Computed values

adatom on Rh(111), added Rh atom (originally bonded to 3 Rh) carrying 3 hfac, surface area of 1.55 nm² per cell | r2SCAN+rVV10 (remark: a state may be metastable; crowded by its periodic images; its electronic state is in doubt; r2SCAN+rVV10's magnetism here may be an artefact) | QTAIM charge of the Rh atom: 1.16 e | sum of the Bader charges of the ligands: -3.13 e | outward movement of the Rh atom: 0.40 Å | shortest Rh–surface bond length: 2.67 Å | residual coordination number of the Rh atom to the surface: 2
3C-SiC [F-43m], Rh on C's site | r²SCAN | Bader charge on Rh for defect charge state q = +1: -1.94 e
monoclinic zirconia, Rh replacing Zr | r²SCAN | Bader charge on Rh for defect charge state q = +4: 1.98 e | Bader charge on Rh for defect charge state q = +2: 1.99 e | Bader charge on Rh for defect charge state q = +1: 1.83 e | Bader charge on Rh for defect charge state q = 0: 1.68 e | Bader charge on Rh for defect charge state q = -1: 1.41 e | Bader charge on Rh for defect charge state q = -3: 0.64 e